r2SCAN predicts that LiInC (lithium indium carbide) [F-43m] has a volume of 12.9 Å³/atom. PET-OMat-S (machine-learned potential) predicts that K2BaS2 (potassium barium sulfide) [I4/mmm] has a volume of 30.8 Å³/atom. HSE06 predicts that La3Bi6SbAs2 [C2/m] (-0.5% biaxial strain in the (010) plane) has a volume of 28.6 Å³/atom. PBEsol gives Bi3YO4Se2 [Amm2] (under biaxial strain of +1% in the (001) plane) a volume of 18.1 Å³/atom.